orthorhombic Ca2PbO4 (dicalcium lead tetraoxide) (space group Pbam) by a photodiode's simulation (drift-diffusion, with HSE06's gap and AMSET on r2SCAN's bands) -> photodiode f_3dB 10.06 GHz, bandwidth-efficiency product 10.06 GHz, saturation current density J_sat 1063.5 A/cm², quantum efficiency at a wavelength of 266 nm 100 %
orthorhombic CdBeS2 (space group Pna21) by r2SCAN meta-GGA -> compression modulus 76 GPa
TlMgAsO4·6H2O (space group Pmn21) by an optimally tuned hybrid with spin-orbit coupling -> calculated Eg 7.20 eV
Pt7Cu (space group Fm-3m) by isotropic Eliashberg theory in r2SCAN -> isotropic Eliashberg Tc 0.5 K
orthorhombic Y3ZnS2 (space group Immm) by anisotropic Eliashberg theory in r2SCAN -> anisotropic Migdal–Eliashberg critical temperature Tc (r²SCAN, SOC-corrected where applicable) 0.0 K
orthorhombic Mg2TaN3 (space group Cmc21), temperature: 300, grain: 1 by r2SCAN meta-GGA -> lattice contribution to the c-axis thermal conductivity at 300 K from Boltzmann transport theory at the r2SCAN level 37.55 W/(m·K)
orthorhombic Sc3InO6 (space group Cmc21) by DD-r2SCANH with spin-orbit coupling -> DD-r²SCANH Eg(min. direct) − Eg(fundamental) 0.16 eV
cubic La3YO6 (space group Ia-3) by HSE06 hybrid DFT -> HSE06 birefringence at 193 nm 0.000, 193 nm refractive index calculated with the HSE06 hybrid functional 2.45
Y2CSe (space group R-3m) by r2SCAN meta-GGA -> density 5.52 g/cm3, signed distance to the hull of all other phases (positive above) -49 meV atom⁻¹, atomisation energy per atom 6.01 eV per atom
orthorhombic Hf3GaN (space group Cmcm) by r2SCAN meta-GGA -> density 12.60 g/cm3, signed distance to the hull of all other phases (positive above) -46 meV atom⁻¹, atomisation energy per atom 6.47 eV per atom, density of states at the Fermi energy 0.47 per eV per atom
Na2CdS2 (space group Ibam), (010) surface by r2SCAN+rVV10 -> surface energy 0.42 J m⁻²
cubic Ba3Nb4O12 (space group Im-3m) by HSE06, intrinsic part, bands filled at 300 K -> HSE06 SHC -55 ħ/e S/cm, HSE06 spin Hall conductivity with spin polarization parallel to the spin current 0 ħ/e S/cm
orthorhombic Sc3Pt2In3 (space group Cmcm) by r2SCAN, for the best-conducting or the mean polarisation (remark: above a zero of ε1 at 1.57 eV that is too damped to count) -> Epl of the lowest plasmon mode (best-conducting or average polarization) 12.86 eV
tetragonal Sc4TiN5 (space group I4/mmm) by r2SCAN+rVV10 -> density 4.54 g/cm3, signed distance to the hull of all other phases (positive above) 15 meV atom⁻¹, atomisation energy per atom 6.78 eV per atom, density of states at the Fermi energy 0.15 per eV per atom
(210)-oriented cubic Sr2CrTaO6 surface (space group Fm-3m) by r2SCAN+U -> surface energy 1.70 J m⁻²
tetragonal Ca3Al2Sn2SiO12 (space group I41/acd) by HSE06 hybrid DFT -> calculated smallest direct gap 5.53 eV, density 4.43 g/cm3, signed distance to the hull of all other phases (positive above) -15 meV atom⁻¹
Ta3SiC (space group Cmcm) by r2SCAN, intrinsic part, bands filled at 300 K -> unconventional spin Hall conductivity (r²SCAN, spin polarisation along the spin flow) 39 ħ/e S/cm, spin Hall conductivity (r2SCAN) -479 ħ/e S/cm
HfGe2 (space group Cmcm) by r2SCAN, intrinsic part, bands filled at 300 K -> spin Hall conductivity (r2SCAN) -618 ħ/e S/cm, unconventional spin Hall conductivity (r²SCAN, spin polarisation along the spin flow) 135 ħ/e S/cm
Cs4BaI5 (space group R-3m) by r2SCAN meta-GGA -> density 3.97 g/cm3, signed distance to the hull of all other phases (positive above) 49 meV atom⁻¹, atomisation energy per atom 2.80 eV per atom, density of states at the Fermi energy 0.30 per eV per atom
tetragonal Rb2HgSnSe4 (space group I-42m) by r2SCAN+rVV10 -> compression modulus 24 GPa
orthorhombic CaPdBi (space group Pnma) by r2SCAN+rVV10, from the optical spectrum -> plasma frequency of the conduction electrons 3.61 eV
rhombohedral SrPt(BO3)2 (space group R-3) by HSE06 hybrid DFT -> calculated Eg 4.05 eV
orthorhombic KLuZnTe3 (space group Cmcm) by r2SCAN+rVV10 -> cell volume per atom 31.6 Å3/atom
trigonal K2AgRhBr6 (space group P-3m1) by HSE06 hybrid DFT -> calculated Eg 2.26 eV
orthorhombic Gd2Te3 (gadolinium sesquitelluride) (space group Pnma), (101) face by r2SCAN meta-GGA (remark: perhaps lowered by a distortion) -> surface energy 0.47 J m⁻²
(0001)-oriented hexagonal LaZnSn surface (space group P63/mmc) by r2SCAN+rVV10 -> surface energy 1.39 J m⁻²
SrIn2Sn2 (space group P-3m1) by r2SCAN+rVV10 -> calculated Eg 0.00 eV
orthorhombic BaRhSn4 (space group Pmma) by r2SCAN meta-GGA -> cell volume per atom 28.1 Å3/atom
chalcopyrite magnesium silicon arsenide, temperature: 300, mass of: Mg, mass: 112.4 by Boltzmann equation in r2SCAN+rVV10, with Mg's mass set to 112.4 -> average lattice thermal conductivity at 300 K (BTE, r2SCAN) with the atomic mass of one element changed 10.04 W/(m·K), phonon thermal conductivity κph in the highest-κ direction at 300 K, from the Boltzmann equation with r2SCAN and a modified mass for one element 10.42 W/(m·K), smallest principal component of the lattice thermal conductivity tensor at 300 K from the Boltzmann transport equation with r²SCAN and a modified mass for one element 9.28 W/(m·K), κ_lat anisotropy ratio (max/min) at 300 K from the r2SCAN phonon BTE with mass substitution on a single element 1.12, isotopically pure average lattice thermal conductivity at 300 K (r2SCAN, BTE, one element's mass changed) 10.49 W/(m·K), r²SCAN BTE mode-averaged phonon linewidth normalized by frequency at 300 K with mass substitution on one element 0.72 %
Y4Bi3Te (space group I4/mmm) by GGA-PBEsol -> formation energy per atom -1.10 eV per atom
(310)-oriented tetragonal Na2ZnSiTe4 surface (space group I-42m) by r2SCAN+rVV10 -> surface energy 0.43 J m⁻²
cubic Y3Pd6Zn2 (space group Im-3m) by r2SCAN meta-GGA -> magnetic moment per atom 0.00 Bohr magnetons per atom